Computed values

h-BN
functional: GGA-PBE
theoretical band gap: 3.52 eV
observed: band gap 6.0 eV (hexagonal (α-BN), approximate)

InScY6N8 in C2/m, No. 12, under uniaxial strain of +4.5% in the [100] direction
functional: SCAN
theoretical band gap: 0.86 eV

LiHTaNbO6 in R3
functional: HSE06@PBE
theoretical band gap: 5.52 eV

Sr2H2ClBr in P4mm, at 16 GPa
functional: GW (G0W0 from LDA)
theoretical band gap: 4.68 eV

ZrSi5N8 in I-4, No. 82, under uniaxial strain of -1.6% in the [100] direction
functional: GFN1-xTB (tight binding)
theoretical band gap: 1.82 eV

GeWO5 in Pm
functional: r²SCAN
theoretical band gap: 1.30 eV

WNbSSe3 in P3m1, No. 156, biaxially strained by +2% in the (0001) plane
functional: GFN1-xTB (tight binding)
remark: doubtful: it relaxed to a cell whose proportions differ from the given one's by over 8%
theoretical band gap: 0.00 eV

famatinite Cu3SbS4 in I-42m, +1.5% biaxial strain in the (001) plane
functional: DFT-LDA
theoretical band gap: 0.00 eV
observed: unstrained Cu3SbS4 (famatinite, I-42m): band gap 0.74 eV (298 K)